With r2SCAN+rVV10, we obtain for the reaction N-H* + N-Ga(NH2)2* → (N)2Ga(NH2)* + NH3 (condensation; following N-H* + GaMe3 → N-GaMe2* + CH4 and then N-GaMe2* + NH3 → N-GaMe(NH2)* + CH4 and then N-GaMe(NH2)* + NH3 → N-Ga(NH2)2* + CH4; the grafted Ga is bonded to one N and one NH2 of the surface) on β-Si$_{3}$N$_{4}$(0001) slab with 6.0 NH$_{2}$ and 6.0 NH surface sites per nm² (computational cell spanning 1.50 nm^2) a calculated HOMO–LUMO gap of the thin slab before reaction (including surface states) of 3.76 eV and a calculated final-state band gap E$_{g}$ of the thin slab (with surface states, without any gas-phase product) of 3.72 eV.
With HSE06-D3(BJ)//r2SCAN+rVV10, we obtain for the etch step (*O)2SiF2 + HF(g) + NH3(g) → (*O)SiF3 + *OH + NH3(g) (HF breaking the Si-O back bond, with NH3 as the proton's relay; once the site has reacted with 1 HF) on (101) face of α-cristobalite SiO$_{2}$ carrying 4.9 NH$_{2}$ per nm² (lateral cell size: 1.63 nm²) (remark: the saddle covers only part of the step; the surface is metastable, as it has a lower form) a calculated gap between the highest occupied and lowest unoccupied levels of the thin slab at the TS, including surface states of 6.02 eV.
Calculations on the etch step Cl2(g) → Cl (held as an anion, near the surface but with no covalent bond to it) + Cl (on the site's own Si and its neighbour Ge), with the surface's Si-Ge parted (the first reaction of Cl2 near the Si-Ge back bond of (*Ge)2(*GeCl)SiCl; Ge in place of three of the site's Si neighbours) on Si(100)-(2×1), with one Cl on each dimer atom (1.18 nm² cell) with HSE06-D3(BJ)//r2SCAN+rVV10 (remark: its k-points omit Γ, so the gap may be too wide) yield a calculated HOMO–LUMO gap of the thin slab before the step, including surface states of 1.95 eV, a vacuum-aligned HOMO level of the starting slab of -6.55 eV, a vacuum-aligned LUMO level of the starting slab of -4.60 eV, a calculated gap between the highest occupied and lowest unoccupied levels of the thin slab at the TS, including surface states of 1.78 eV and a calculated thin-slab energy gap with the products still on the surface, taking surface states into account of 1.46 eV.
With HSE06-D3(BJ)//r2SCAN+rVV10, we obtain for the etch step H(g) → H (on the site's neighbour Ge), with the surface's Ge-Ge parted (the first reaction of H• near the Si-Ge back bond of (*Ge)(*GeF)(*Si)SiF) on dimerized Si$_{0.5}$Ge$_{0.5}$(100)-(2×1) with all dimer atoms singly capped by fluorine (near the site: one Ge that starts bonded to Si at 2.39, Ge at 2.44, Ge at 2.44 and Ge at 2.45 Å, 1.22 nm² cell) (remark: its k-points omit Γ, so the gap may be too wide; one random arrangement of the alloy) a calculated HOMO–LUMO gap of the thin slab before the step, including surface states of 1.82 eV, a vacuum-aligned HOMO level of the starting slab of -7.36 eV, a vacuum-aligned LUMO level of the starting slab of -5.54 eV and a calculated thin-slab energy gap with the products still on the surface, taking surface states into account of 0.93 eV.
With HSE06-D3(BJ)//r2SCAN+rVV10, we obtain for the etch step (*Ge)2GeF2 → the surface without it + GeF2(g) (GeF2 leaving; once the site has reacted with 1 HF) on H-terminated Ge(111) (one H per surface Ge atom) (lateral cell size: 1.25 nm²) (remark: its k-points omit Γ, so the gap may be too wide; the saddle covers only part of the step; the saddle may be that of another motion) a calculated gap between the highest occupied and lowest unoccupied levels of the thin slab at the TS, including surface states of 0.55 eV.